Computed values

Formula	Space group	System	Theory	Remark	Result
BaNiPF	P4/nmm	+0.8% biaxial strain in the (001) plane	r2SCAN	-	unit-cell edge length a 4.098 Å; cell length c 8.985 Å; ρ_calc 5.413 g/cc; nearest-neighbor distance averaged over all atoms 2.439 Å; minimum distance from P to its nearest neighbors 2.264 Å; largest P–ligand distance in the first coordination shell 2.264 Å
β-AuSe	C2/m	+1% uniaxial strain along [001]	r²SCAN-L	-	density of electronic states g(E) within roughly 0.2 eV on either side of the Fermi level 0.062 states/eV per atom
Au1 Ga1 Se4 Si1	I-4	-	r2SCAN	-	harmonic mean of the directional hole effective masses 1.316 m0
stannite-type Cu2HgSiTe4	-	[100] axis strained uniaxially by -0.8%	HSE06	-	computed bandgap 0.83 eV
BaSrZn2SiAl	P3m1	-	r2SCAN	-	(ρλ)_avg over directions 23.05 10⁻¹⁶ Ω m²; ρλ figure of merit for basal-plane transport 15.79 10⁻¹⁶ Ω m²
sodium lithium cadmium oxide NaLiCdO2	P3m1	+3% (11-20) biaxial strain, out-of-plane dimension fixed	PBEsol	doubtful	average electronic part of the relative permittivity 4.619; static refractive index n(0) averaged over directions 2.149
Mg-Ti-Cu compound MgTi2Cu3	P4/mmm	-	HSE06	-	ΔEf -0.06 eV/atom
Ca3Cu2	Immm	-	HSE06	-	density of electronic states g(E) within roughly 0.2 eV on either side of the Fermi level 0.637 states/eV per atom
hafnium tantalum germanide HfTaGe	Fmmm	-	PBEsol	-	softest optical mode frequency at q = 0 (negative if unstable) 97.78 cm⁻¹; electron-phonon coupling constant λ 0.390; electronic MFP λe (T = 300 K) 5.033 nm
Cd1 Mg1 S1 Se2 Zn1	C2	-	PBEsol	-	ΔEf -0.85 eV/atom
ordered Zn0.75Hg0.25S	Amm2	-	PBEsol	-	ΔEf -0.61 eV/atom
Li-Ti-Cu compound LiTiCu4	F-43m	in the unit cell of LiZrCu4	HSE06	-	softest optical mode frequency at q = 0 (negative if unstable) 72.67 cm⁻¹